P3N3Cl3F3 (space group Cmc2_1) | r²SCAN+D4 | magnetization M: 0.0 μB/atom
Rb2SiF6 (space group P-3m1) | r²SCAN+rVV10 | magnetization M: 0.0 μB/atom